Relaxed structures from a DFT study of an O vacancy holding one H in amorphous In-Hf oxide (In:Hf = 5:1)

They can include metastable forms and reference structures, such as a clean host or a free molecule. Learned potentials proposed many of the starting structures, and made any amorphous part.

A periodic cell (HHf10In50O94, charge +1), relaxed in r2SCAN:
155
Lattice="12.7366 0 0 0 12.7366 0 0 0 12.7366" pbc="T T T"
In 8.902 0.378 0.028
O 4.799 11.137 0.06
O 5.93 4.223 0.203
O 1.827 1.913 0.287
In 4.693 8.466 0.378
O 0.545 11.453 0.519
In 10.005 3.962 0.572
In 7.138 5.955 0.64
O 8.943 7.136 0.84
O 2.876 9.335 0.811
In 3.464 5.021 0.873
O 11.345 6.031 0.855
O 5.012 6.531 0.928
In 8.49 9.183 0.852
O 10.117 11.744 0.966
In 6.802 2.682 1.194
O 5.151 1.17 1.289
O 1.289 4.61 1.318
In 1.352 7.982 1.433
Hf 6.052 12.133 1.414
In 0.232 2.734 1.519
O 8.295 4.344 1.684
O 7.676 0.769 1.858
O 2.853 12.032 1.946
In 3.152 1.462 1.951
O 10.962 2.796 2.071
O 7.627 10.696 2.12
O 10.123 9.138 2.27
O 3.584 3.53 2.365
O 2.839 6.644 2.468
In 10.651 7.1 2.642
O 5.065 8.93 2.595
In 0.716 11.798 2.583
O 0.982 1.139 2.678
O 6.936 6.257 2.888
O 1.339 9.702 2.937
In 3.424 10.22 2.878
Hf 9.62 11.064 2.86
O 0.099 7.189 3.028
In 4.972 6.898 3.226
O 5.35 11.569 3.273
O 6.602 3.129 3.354
In 1.392 5.382 3.372
O 11.641 10.996 3.494
O 0.401 3.528 3.699
Hf 7.995 4.782 3.797
O 9.97 5.504 3.807
In 7.983 1.385 3.881
O 9.589 0.018 3.987
In 6.504 9.898 4.021
In 4.673 3.312 4.145
In 11.063 3.3 4.124
O 3.501 1.47 4.213
In 12.646 9.095 4.288
O 9.046 3.028 4.436
O 8.511 10.185 4.449
O 4.558 5.39 4.564
In 1.275 1.74 4.682
O 10.944 8.062 4.797
O 3.316 10.575 4.943
O 0.824 12.329 4.91
O 5.777 8.147 5.107
In 4.622 12.478 5.104
In 11.36 12.456 5.126
O 6.503 0.818 5.23
O 1.948 5.007 5.337
O 11.89 1.668 5.517
O 8.679 7.329 5.572
O 7.375 4.961 5.741
Hf 9.474 9.191 5.855
O 11.267 4.336 5.979
In 10.436 6.246 5.952
O 5.744 10.843 6.089
O 0.54 9.519 6.246
O 10.708 10.836 6.217
O 3.074 7.456 6.297
In 4.283 9.171 6.277
O 4.606 3.459 6.353
Hf 3.665 5.543 6.393
In 1.871 11.333 6.422
In 6.926 6.966 6.532
O 1.554 2.362 6.723
O 3.377 0.051 6.796
In 0.62 4.477 6.864
In 7.225 0.767 7.139
O 12.7 6.489 7.187
O 8.024 9.412 7.259
In 3.549 2.026 7.438
O 8.142 2.579 7.433
In 6.481 3.93 7.366
O 5.409 5.87 7.505
In 1.468 8.011 7.535
In 10.101 3.324 7.584
O 10.42 8.306 7.575
In 12.691 1.388 7.714
O 2.739 9.888 7.7
In 11.861 10.133 7.817
O 2.464 4.929 7.961
In 6.424 10.549 8.049
H 7.835 12.069 7.957
O 10.659 1.093 8.056
O 9.895 5.501 8.085
O 0.443 11.986 8.077
O 5.564 1.442 8.153
O 5.218 8.79 8.244
O 12.158 3.431 8.275
O 7.668 7.097 8.648
In 11.486 6.858 8.839
Hf 8.944 8.87 9.034
O 10.149 10.485 9.016
O 12.722 8.702 9.068
O 3.419 2.296 9.532
O 7.085 4.125 9.49
O 2.388 7.588 9.488
In 3.565 9.562 9.543
In 10.338 12.436 9.52
In 5.823 7.217 9.712
O 5.142 11.361 9.72
O 9.744 3.447 9.783
Hf 8.644 5.533 9.926
O 7.466 9.936 9.883
In 4.756 0.68 9.998
O 0.492 1.53 10.001
In 2.584 5.51 9.977
O 9.788 7.372 10.137
O 4.577 5.699 10.224
In 0.973 12.13 10.18
In 11.812 3.197 10.303
In 8.043 2.332 10.382
O 8.848 0.444 10.631
O 1.057 4.172 10.652
O 12.173 6.566 10.834
O 1.954 10.271 10.799
O 11.798 11.793 10.858
O 6.053 1.938 11.03
In 5.383 3.965 10.967
In 0.955 8.271 10.962
O 4.848 8.799 10.984
O 2.792 0.19 11.078
Hf 2.128 2.381 11.124
O 7.185 6.307 11.18
Hf 6.243 10.486 11.381
O 9.663 5.337 11.654
O 3.377 3.901 11.78
O 9.918 9.262 12.035
Hf 10.497 7.243 12.116
O 11.862 3.424 12.345
O 1.896 6.777 12.306
In 0.291 5.331 12.386
O 7.228 11.866 12.424
O 8.584 2.437 12.498
In 11.534 10.561 12.557
O 12.453 8.575 12.693
O 6.697 8.995 12.656
In 2.621 11.324 12.653

A periodic cell (HHf10In50O94, charge +1), relaxed in HSE06:
155
Lattice="12.7366 0 0 0 12.7366 0 0 0 12.7366" pbc="T T T"
In 8.893 0.358 0.045
O 4.794 11.145 0.068
O 5.995 4.205 0.177
O 1.835 1.936 0.296
In 4.697 8.458 0.39
O 0.551 11.443 0.528
In 10.011 3.961 0.568
In 7.137 5.942 0.638
O 8.909 7.14 0.814
In 8.48 9.177 0.843
O 2.891 9.329 0.828
In 3.426 5.021 0.874
O 11.335 6.054 0.855
O 4.995 6.513 0.907
O 10.118 11.734 0.969
In 6.804 2.674 1.212
O 5.158 1.16 1.298
O 1.269 4.62 1.322
In 1.35 7.991 1.432
Hf 6.055 12.124 1.422
In 0.251 2.742 1.527
O 8.309 4.343 1.679
O 7.671 0.764 1.87
In 3.159 1.452 1.945
O 2.854 12.021 1.95
O 10.998 2.839 2.07
O 7.636 10.688 2.114
O 3.606 3.517 2.332
O 10.1 9.111 2.278
O 2.827 6.628 2.462
In 10.665 7.102 2.649
O 5.054 8.909 2.616
In 0.724 11.791 2.578
O 0.985 1.13 2.675
O 6.91 6.226 2.873
O 1.341 9.697 2.948
In 3.424 10.212 2.886
Hf 9.617 11.038 2.86
O 0.1 7.199 3.025
In 4.962 6.876 3.209
O 5.355 11.545 3.283
O 6.599 3.113 3.357
In 1.372 5.395 3.376
O 11.648 10.983 3.484
O 0.416 3.522 3.714
Hf 8 4.764 3.774
O 9.955 5.533 3.811
In 7.994 1.366 3.887
In 6.497 9.883 4.04
O 9.592 12.731 3.983
In 4.668 3.311 4.122
In 11.081 3.276 4.134
O 3.508 1.471 4.195
In 12.649 9.098 4.298
O 9.06 3.017 4.374
O 8.502 10.16 4.447
O 4.529 5.38 4.542
In 1.279 1.718 4.676
O 10.958 8.06 4.819
O 3.323 10.557 4.948
O 0.826 12.317 4.91
O 5.779 8.147 5.126
In 11.368 12.44 5.104
In 4.633 12.468 5.101
O 6.528 0.78 5.228
O 1.915 5.055 5.34
O 11.889 1.644 5.5
O 8.685 7.346 5.614
O 7.391 4.966 5.72
In 10.41 6.231 5.939
Hf 9.485 9.199 5.869
O 11.248 4.333 5.981
O 5.729 10.833 6.108
O 10.728 10.84 6.216
O 4.609 3.449 6.333
O 3.081 7.453 6.338
In 4.281 9.163 6.291
O 0.544 9.52 6.251
Hf 3.66 5.534 6.38
In 1.879 11.327 6.418
In 6.925 6.953 6.522
O 1.543 2.355 6.707
O 3.365 0.065 6.75
In 0.614 4.484 6.864
In 7.215 0.785 7.144
O 12.712 6.483 7.231
In 6.493 3.937 7.338
O 8.044 9.461 7.273
In 3.542 2.028 7.416
O 8.148 2.591 7.37
O 5.419 5.847 7.462
In 1.461 8.014 7.541
In 10.099 3.33 7.612
O 10.421 8.33 7.593
In 12.693 1.391 7.711
O 2.739 9.889 7.707
In 11.866 10.145 7.824
O 2.471 4.897 7.944
H 7.807 12.096 7.985
O 10.679 1.103 8.088
O 5.542 1.438 8.129
O 9.897 5.508 8.091
In 6.415 10.548 8.058
O 0.458 11.997 8.084
O 12.164 3.43 8.27
O 5.208 8.798 8.265
O 7.652 7.119 8.646
In 11.474 6.879 8.841
Hf 8.942 8.896 9.036
O 10.158 10.507 9.022
O 12.725 8.713 9.065
O 3.388 2.256 9.509
O 7.111 4.117 9.474
O 2.367 7.575 9.5
In 3.55 9.547 9.548
In 10.352 12.447 9.541
In 5.827 7.235 9.73
O 5.14 11.382 9.724
O 9.758 3.437 9.791
In 2.594 5.499 9.938
Hf 8.636 5.549 9.92
O 7.455 9.942 9.893
In 4.758 0.696 9.98
O 0.494 1.543 10.015
O 9.772 7.386 10.137
O 4.584 5.69 10.165
In 0.983 12.14 10.184
In 11.831 3.2 10.298
In 8.062 2.349 10.436
O 8.883 0.468 10.658
O 1.077 4.189 10.656
O 12.154 6.576 10.833
O 1.957 10.268 10.801
O 11.817 11.794 10.861
O 6.053 1.961 10.985
In 5.407 3.996 10.965
In 0.94 8.269 10.963
O 4.837 8.804 10.992
O 2.779 0.188 11.094
Hf 2.138 2.387 11.127
O 7.165 6.304 11.17
Hf 6.219 10.498 11.382
O 9.645 5.339 11.652
O 3.401 3.91 11.773
Hf 10.479 7.244 12.117
O 9.922 9.267 12.053
O 11.862 3.453 12.33
O 1.858 6.796 12.334
In 0.278 5.344 12.385
O 7.212 11.877 12.422
O 8.594 2.416 12.53
In 11.541 10.568 12.554
O 12.459 8.599 12.686
O 6.678 9.017 12.667
In 2.62 11.31 12.659

A periodic cell (HHf10In50O94, charge +1), relaxed in r2SCAN:
155
Lattice="12.7366 0 0 0 12.7366 0 0 0 12.7366" pbc="T T T"
In 8.84 0.419 0.021
O 5.889 4.251 0.19
O 4.774 11.065 0.183
O 1.797 1.937 0.26
In 4.643 8.473 0.43
In 9.963 3.97 0.506
O 0.514 11.433 0.53
In 7.114 6.003 0.633
O 11.355 6.051 0.826
In 8.47 9.206 0.837
O 2.83 9.352 0.846
In 3.522 4.959 0.85
O 8.957 7.164 0.853
O 10.07 11.758 0.937
O 4.98 6.532 0.959
O 5.116 1.194 1.242
In 6.793 2.712 1.163
O 1.328 4.616 1.282
In 1.329 7.996 1.443
Hf 6.017 12.157 1.432
In 0.199 2.765 1.473
O 8.277 4.395 1.656
O 7.641 0.807 1.855
In 3.125 1.471 1.938
O 2.81 12.062 1.946
O 10.929 2.85 2.035
O 7.599 10.707 2.129
O 10.124 9.17 2.25
O 3.57 3.523 2.39
O 2.829 6.679 2.512
O 0.907 1.15 2.641
In 10.621 7.115 2.581
O 5.024 8.954 2.64
In 0.693 11.797 2.573
Hf 9.585 11.079 2.83
O 6.909 6.3 2.887
In 3.415 10.282 2.918
O 0.062 7.208 3.029
O 1.326 9.727 2.973
O 6.583 3.172 3.315
In 1.399 5.387 3.341
In 4.936 6.905 3.257
O 5.323 11.627 3.299
O 11.606 10.99 3.552
O 0.364 3.57 3.655
Hf 7.954 4.804 3.759
O 9.923 5.561 3.797
O 9.602 0.082 3.872
In 7.935 1.406 3.891
In 6.473 9.933 4.045
In 11.02 3.346 4.087
O 3.452 1.483 4.236
In 4.684 3.258 4.17
In 12.627 9.08 4.285
O 9.01 3.062 4.431
O 8.51 10.24 4.459
In 1.241 1.791 4.617
O 4.578 5.34 4.592
O 10.898 8.104 4.823
O 0.805 12.393 4.921
O 3.28 10.635 4.991
In 11.366 12.574 4.989
O 5.728 8.133 5.114
In 4.697 12.542 5.206
O 6.475 0.98 5.305
O 1.947 5.013 5.317
O 11.841 1.75 5.483
O 8.595 7.391 5.577
O 7.41 5.031 5.732
In 10.359 6.257 5.902
Hf 9.387 9.164 5.861
O 11.239 4.38 5.952
O 5.749 10.807 6.014
O 3.054 7.46 6.326
In 4.267 9.203 6.298
O 0.428 9.611 6.257
O 10.555 11.11 6.334
O 4.681 3.386 6.425
Hf 3.659 5.558 6.38
In 1.869 11.406 6.438
O 1.442 2.405 6.65
In 6.855 7.016 6.563
In 0.577 4.527 6.814
H 9.82 11.62 6.765
O 3.405 0.145 6.891
In 7.839 0.545 6.964
O 12.715 6.532 7.194
In 6.554 3.981 7.32
O 8.012 9.567 7.29
In 3.343 2.168 7.412
O 5.382 5.872 7.501
In 1.434 8.08 7.525
O 8.105 2.574 7.63
In 10.078 3.396 7.598
O 10.4 8.421 7.567
In 12.651 1.422 7.7
O 2.688 9.912 7.708
O 2.506 4.761 7.919
In 11.852 10.177 7.879
O 9.855 5.578 8.027
O 10.654 1.175 8.113
In 6.353 10.749 8.075
O 0.419 12.014 8.069
O 5.217 8.875 8.248
O 6.254 0.104 8.319
O 12.151 3.498 8.252
O 7.63 7.184 8.647
In 11.451 6.909 8.808
O 10.136 10.55 9.025
O 12.702 8.722 9.084
Hf 8.881 8.964 9.062
O 3.58 2.182 9.458
O 7.078 4.223 9.463
O 2.35 7.561 9.456
In 3.534 9.541 9.569
In 10.347 12.492 9.561
In 5.793 7.247 9.74
O 9.769 3.538 9.788
In 4.873 0.547 9.869
O 0.551 1.565 9.939
In 2.58 5.493 9.898
Hf 8.628 5.591 9.927
O 7.42 10.027 9.905
O 4.884 11.207 9.979
O 9.776 7.429 10.107
In 8.063 2.328 10.198
O 4.556 5.698 10.219
In 0.991 12.144 10.168
In 11.859 3.23 10.277
O 8.867 0.481 10.661
O 1.117 4.159 10.652
O 6.078 1.96 10.814
O 12.157 6.557 10.8
O 1.907 10.255 10.813
In 5.417 3.967 10.926
O 11.82 11.819 10.853
In 0.935 8.268 10.967
O 4.801 8.717 11.027
O 2.763 0.191 11.105
Hf 2.211 2.324 11.109
O 7.175 6.349 11.186
Hf 6.181 10.453 11.43
O 9.639 5.398 11.65
O 3.437 3.817 11.758
O 9.871 9.291 11.999
Hf 10.501 7.277 12.094
O 11.85 3.458 12.316
O 1.862 6.832 12.33
O 8.517 2.482 12.444
In 0.304 5.349 12.366
O 7.162 11.889 12.423
In 11.5 10.579 12.538
O 12.388 8.582 12.674
O 6.665 8.945 12.69
In 2.603 11.315 12.653

A periodic cell (HHf10In50O94, charge +1), relaxed in HSE06:
155
Lattice="12.7366 0 0 0 12.7366 0 0 0 12.7366" pbc="T T T"
In 8.83 0.395 0.036
O 5.933 4.235 0.169
O 4.767 11.065 0.197
O 1.811 1.981 0.28
In 4.64 8.47 0.443
In 9.974 3.98 0.503
O 0.504 11.415 0.54
In 7.107 5.991 0.629
In 3.504 4.939 0.84
O 11.346 6.069 0.822
O 8.932 7.164 0.837
In 8.456 9.194 0.835
O 4.948 6.514 0.928
O 2.836 9.349 0.866
O 10.067 11.751 0.945
In 6.791 2.703 1.176
O 5.117 1.182 1.255
O 1.326 4.642 1.284
In 1.326 8.005 1.45
Hf 6.016 12.146 1.441
In 0.222 2.784 1.483
O 8.284 4.394 1.64
O 7.635 0.804 1.861
In 3.128 1.458 1.938
O 10.969 2.903 2.03
O 2.799 12.05 1.955
O 7.603 10.699 2.123
O 10.102 9.149 2.258
O 3.593 3.507 2.356
O 2.817 6.687 2.531
O 0.896 1.14 2.64
In 10.626 7.117 2.573
In 0.687 11.79 2.568
O 5.011 8.937 2.658
Hf 9.578 11.057 2.835
O 6.871 6.271 2.859
In 3.408 10.274 2.929
O 0.055 7.22 3.026
O 1.317 9.728 2.985
In 4.918 6.888 3.246
O 6.576 3.159 3.313
In 1.387 5.406 3.346
O 5.318 11.603 3.307
O 11.606 10.982 3.554
O 0.387 3.57 3.661
Hf 7.954 4.789 3.726
O 9.901 5.594 3.788
O 9.598 0.061 3.872
In 7.945 1.393 3.891
In 4.675 3.256 4.146
In 11.041 3.33 4.091
In 6.461 9.916 4.061
O 3.448 1.492 4.217
O 9.024 3.059 4.349
In 12.624 9.082 4.298
O 8.497 10.21 4.455
In 1.237 1.77 4.612
O 4.551 5.324 4.574
O 10.909 8.1 4.856
O 0.797 12.385 4.936
O 3.277 10.605 4.998
In 11.364 12.569 4.98
O 5.721 8.122 5.126
In 4.718 12.533 5.204
O 6.5 0.939 5.29
O 1.92 5.054 5.323
O 11.839 1.74 5.454
O 8.594 7.414 5.613
O 7.435 5.039 5.703
O 11.23 4.392 5.945
In 10.303 6.235 5.881
Hf 9.404 9.176 5.874
O 5.737 10.785 6.012
In 4.263 9.191 6.309
O 0.432 9.604 6.268
O 10.57 11.117 6.34
O 4.692 3.36 6.41
Hf 3.659 5.543 6.372
O 3.069 7.448 6.376
In 1.878 11.4 6.434
O 1.435 2.392 6.64
In 6.851 7.001 6.553
O 3.404 0.153 6.84
In 0.573 4.534 6.813
H 9.841 11.626 6.773
In 7.873 0.546 6.964
In 6.577 3.975 7.28
O 0.025 6.52 7.266
O 8.031 9.595 7.3
In 3.339 2.163 7.39
O 8.136 2.604 7.539
O 5.402 5.832 7.454
In 1.441 8.083 7.546
In 10.09 3.404 7.619
O 10.402 8.442 7.586
In 12.67 1.423 7.719
O 2.688 9.912 7.715
O 2.525 4.718 7.905
In 11.863 10.185 7.889
O 9.86 5.587 8.029
O 10.692 1.186 8.146
In 6.363 10.737 8.06
O 0.438 12.018 8.087
O 12.161 3.503 8.245
O 6.261 0.075 8.288
O 5.205 8.897 8.268
O 7.609 7.201 8.65
In 11.444 6.928 8.807
O 10.148 10.563 9.031
O 12.704 8.733 9.088
Hf 8.881 8.983 9.065
O 3.554 2.099 9.434
O 7.111 4.21 9.448
O 2.339 7.556 9.477
In 3.525 9.564 9.578
In 10.335 12.499 9.563
In 4.932 0.564 9.827
O 9.791 3.533 9.794
In 5.793 7.276 9.766
O 0.553 1.584 9.95
In 2.588 5.49 9.856
Hf 8.621 5.607 9.918
O 7.403 10.031 9.909
O 4.861 11.243 10.006
O 9.762 7.44 10.106
O 4.564 5.698 10.158
In 0.972 12.149 10.193
In 8.097 2.361 10.284
In 11.886 3.245 10.273
O 8.885 0.501 10.682
O 1.145 4.178 10.656
O 6.088 1.994 10.773
O 12.138 6.564 10.799
O 1.902 10.25 10.819
In 5.446 4.007 10.917
O 11.805 11.833 10.861
In 0.921 8.271 10.971
O 4.787 8.733 11.033
Hf 2.223 2.314 11.115
O 2.69 0.184 11.163
O 7.152 6.339 11.181
Hf 6.157 10.465 11.433
O 9.622 5.402 11.645
O 3.47 3.812 11.737
O 9.858 9.296 12.013
Hf 10.49 7.283 12.091
O 11.858 3.49 12.302
In 0.298 5.366 12.364
O 1.819 6.864 12.359
O 7.143 11.901 12.422
O 8.535 2.463 12.477
In 11.491 10.584 12.533
O 12.372 8.6 12.66
O 6.645 8.961 12.698
In 2.591 11.302 12.666

A periodic cell (HHf10In50O94, charge +1), relaxed in r2SCAN:
155
Lattice="12.7366 0 0 0 12.7366 0 0 0 12.7366" pbc="T T T"
In 8.826 0.419 0.089
O 5.874 4.222 0.201
O 4.779 11.022 0.199
O 1.78 1.902 0.276
In 4.658 8.454 0.45
In 9.958 3.952 0.552
O 0.542 11.394 0.6
In 7.099 5.975 0.655
In 3.481 4.957 0.872
O 11.339 6.005 0.868
O 8.944 7.13 0.878
In 8.476 9.175 0.868
O 2.832 9.306 0.867
O 4.972 6.507 0.977
O 10.074 11.752 0.953
In 6.771 2.695 1.197
O 5.111 1.166 1.258
O 1.286 4.564 1.339
In 0.177 2.716 1.506
In 1.341 7.952 1.485
Hf 6.01 12.125 1.451
O 8.262 4.37 1.683
O 7.626 0.791 1.889
In 3.122 1.452 1.956
O 2.833 12.036 1.978
O 10.918 2.826 2.084
O 7.604 10.694 2.127
O 10.14 9.158 2.251
O 3.582 3.498 2.398
O 2.822 6.613 2.534
In 10.627 7.107 2.631
In 0.716 11.775 2.635
O 0.93 1.131 2.67
O 5.027 8.92 2.652
Hf 9.594 11.073 2.843
O 6.894 6.275 2.912
In 3.423 10.245 2.942
O 1.345 9.686 3.013
O 0.068 7.168 3.064
O 6.588 3.152 3.345
In 4.923 6.872 3.279
O 5.328 11.59 3.319
In 1.366 5.349 3.387
O 11.625 10.983 3.513
O 0.34 3.513 3.742
Hf 7.953 4.794 3.781
O 9.908 5.541 3.814
O 9.62 0.077 3.874
In 7.947 1.386 3.915
In 11.006 3.324 4.144
In 6.475 9.9 4.064
In 4.686 3.223 4.19
O 3.443 1.459 4.258
In 12.621 9.077 4.321
O 9.005 3.044 4.481
O 8.494 10.253 4.456
O 4.583 5.303 4.622
In 1.234 1.737 4.657
O 10.885 8.104 4.813
O 3.299 10.622 5.015
O 0.799 12.36 4.955
O 5.708 8.118 5.121
In 11.323 12.457 5.081
In 4.675 12.511 5.219
O 6.429 0.981 5.289
O 1.937 5.001 5.358
O 11.768 1.653 5.636
O 8.584 7.461 5.573
O 7.461 5.032 5.772
In 10.298 6.319 5.925
Hf 9.426 9.287 5.901
O 11.227 4.441 5.972
O 5.755 10.796 6.048
In 4.278 9.18 6.331
O 0.545 9.515 6.266
O 10.711 10.885 6.262
Hf 3.667 5.515 6.41
O 3.093 7.42 6.38
O 4.702 3.36 6.454
In 1.888 11.366 6.464
In 6.874 7.021 6.561
O 1.434 2.381 6.67
O 3.401 0.141 6.919
In 7.775 0.537 6.917
In 0.568 4.474 6.852
In 6.566 3.985 7.346
O 0.048 6.456 7.326
O 8.007 9.562 7.317
In 3.337 2.173 7.443
H 10.063 0.559 7.53
O 5.403 5.863 7.509
O 8.14 2.57 7.625
In 10.027 3.515 7.572
In 1.473 8.03 7.574
O 10.378 8.304 7.567
In 12.661 1.338 7.709
O 2.727 9.893 7.751
In 11.871 10.115 7.817
O 2.527 4.674 7.952
O 9.838 5.585 8.081
In 6.356 10.72 8.109
O 0.45 11.974 8.085
O 12.069 3.348 8.229
O 6.279 0.079 8.345
O 10.649 0.88 8.259
O 5.239 8.839 8.277
O 7.621 7.135 8.673
In 11.459 6.908 8.855
O 12.727 8.707 9.097
Hf 8.859 8.878 9.058
O 10.206 10.372 9.079
O 3.571 2.145 9.492
O 7.078 4.18 9.493
O 2.373 7.516 9.509
In 3.551 9.505 9.606
In 5.775 7.194 9.744
O 9.772 3.485 9.787
In 10.297 12.211 9.802
In 4.866 0.511 9.878
O 0.515 1.502 9.947
In 2.571 5.439 9.935
O 7.467 10.024 9.936
Hf 8.615 5.564 9.972
O 4.905 11.175 9.994
In 8.065 2.3 10.226
O 4.556 5.634 10.211
O 9.764 7.39 10.159
In 1.008 12.076 10.175
In 11.836 3.184 10.297
O 1.074 4.109 10.65
O 8.894 0.477 10.728
O 6.079 1.914 10.825
O 12.158 6.538 10.846
In 5.394 3.909 10.949
O 1.928 10.207 10.853
In 0.947 8.224 11.001
O 4.824 8.68 11.046
O 11.885 11.714 10.961
O 2.753 0.153 11.124
Hf 2.181 2.28 11.126
O 7.163 6.322 11.211
Hf 6.204 10.425 11.449
O 9.639 5.353 11.679
O 3.393 3.798 11.768
Hf 10.498 7.24 12.137
O 9.912 9.259 12.061
O 11.834 3.41 12.343
In 0.286 5.3 12.402
O 1.879 6.742 12.359
O 7.156 11.881 12.438
O 8.501 2.471 12.472
O 12.431 8.519 12.735
O 6.68 8.92 12.707
In 11.538 10.506 12.667
In 2.605 11.279 12.69

A periodic cell (HHf10In50O94, charge +1), relaxed in HSE06:
155
Lattice="12.7366 0 0 0 12.7366 0 0 0 12.7366" pbc="T T T"
In 8.821 0.388 0.109
O 5.947 4.204 0.166
O 4.77 11.026 0.212
O 1.792 1.947 0.291
In 4.656 8.448 0.462
In 9.97 3.959 0.554
In 7.093 5.961 0.649
O 0.534 11.38 0.61
In 3.431 4.964 0.867
O 11.324 6.024 0.865
O 4.945 6.487 0.943
O 8.913 7.13 0.856
In 8.461 9.165 0.868
O 2.838 9.301 0.883
O 10.076 11.74 0.966
In 6.77 2.685 1.212
O 5.115 1.154 1.271
O 1.264 4.587 1.348
In 0.197 2.729 1.513
In 1.334 7.962 1.486
Hf 6.01 12.114 1.462
O 8.274 4.367 1.672
O 7.622 0.787 1.896
In 3.126 1.442 1.95
O 2.823 12.025 1.986
O 10.959 2.873 2.084
O 7.612 10.688 2.123
O 10.114 9.132 2.265
O 3.602 3.489 2.353
O 2.81 6.606 2.535
In 10.638 7.111 2.629
In 0.712 11.77 2.631
O 0.926 1.124 2.668
O 5.012 8.901 2.669
O 6.86 6.242 2.885
Hf 9.589 11.048 2.852
O 1.339 9.684 3.024
In 3.415 10.238 2.952
O 0.065 7.178 3.061
O 6.579 3.137 3.345
In 4.909 6.853 3.264
O 5.324 11.563 3.328
In 1.345 5.368 3.396
O 11.628 10.973 3.515
Hf 7.959 4.777 3.749
O 0.361 3.51 3.76
O 9.89 5.577 3.807
O 9.617 0.051 3.881
In 7.958 1.37 3.916
In 6.462 9.884 4.086
O 3.448 1.472 4.234
In 4.672 3.231 4.157
In 11.031 3.298 4.156
In 12.622 9.083 4.337
O 9.023 3.039 4.396
O 8.482 10.222 4.456
O 4.548 5.293 4.602
In 1.244 1.717 4.65
O 10.9 8.101 4.843
O 3.298 10.596 5.021
O 0.799 12.352 4.962
O 5.701 8.106 5.133
In 11.325 12.449 5.075
In 4.698 12.499 5.217
O 6.469 0.922 5.281
O 1.906 5.049 5.365
O 11.776 1.639 5.62
O 8.584 7.481 5.608
O 7.477 5.04 5.737
In 10.259 6.304 5.898
Hf 9.441 9.295 5.915
O 11.216 4.452 5.968
O 5.741 10.769 6.049
In 4.272 9.167 6.343
O 0.548 9.507 6.279
O 10.737 10.883 6.263
O 4.708 3.34 6.437
Hf 3.663 5.501 6.404
O 3.102 7.41 6.43
In 6.87 7.002 6.544
In 1.897 11.359 6.46
O 1.435 2.374 6.658
O 3.399 0.148 6.863
In 7.816 0.542 6.928
In 0.565 4.477 6.852
In 6.585 3.98 7.306
O 8.027 9.602 7.327
In 3.338 2.164 7.422
O 0.087 6.435 7.403
H 10.095 0.568 7.546
O 8.167 2.614 7.521
O 5.421 5.827 7.46
In 10.034 3.538 7.596
In 1.474 8.031 7.595
O 10.377 8.324 7.586
In 12.674 1.339 7.706
O 2.726 9.892 7.757
In 11.878 10.125 7.828
O 2.54 4.64 7.939
O 9.84 5.599 8.087
In 6.359 10.71 8.098
O 0.472 11.983 8.097
O 12.075 3.345 8.217
O 6.279 0.053 8.309
O 10.69 0.857 8.272
O 5.224 8.86 8.299
O 7.599 7.158 8.67
In 11.45 6.927 8.856
O 12.727 8.717 9.099
Hf 8.855 8.896 9.058
O 10.214 10.383 9.092
O 3.549 2.068 9.468
O 7.115 4.168 9.481
O 2.359 7.512 9.533
In 3.539 9.531 9.616
In 4.927 0.531 9.841
O 9.799 3.463 9.791
In 5.772 7.229 9.767
In 10.28 12.219 9.805
In 2.578 5.435 9.899
O 7.446 10.025 9.941
O 0.518 1.523 9.954
Hf 8.6 5.587 9.964
O 4.883 11.213 10.016
O 4.565 5.636 10.144
O 9.749 7.404 10.16
In 0.988 12.086 10.195
In 8.1 2.336 10.332
In 11.864 3.189 10.29
O 1.095 4.126 10.651
O 8.902 0.485 10.753
O 6.088 1.952 10.79
O 12.138 6.55 10.848
In 5.417 3.952 10.94
O 1.917 10.204 10.857
In 0.935 8.223 11.005
O 11.867 11.736 10.969
Hf 2.195 2.274 11.129
O 4.807 8.7 11.054
O 2.683 0.148 11.179
O 7.14 6.328 11.2
Hf 6.179 10.438 11.453
O 3.42 3.808 11.749
O 9.616 5.353 11.672
Hf 10.48 7.242 12.136
O 9.906 9.263 12.083
O 11.839 3.439 12.329
In 0.272 5.314 12.398
O 1.842 6.758 12.389
O 7.139 11.889 12.44
O 8.528 2.446 12.512
O 12.428 8.538 12.728
O 6.66 8.94 12.717
In 11.534 10.512 12.659
In 2.593 11.268 12.701
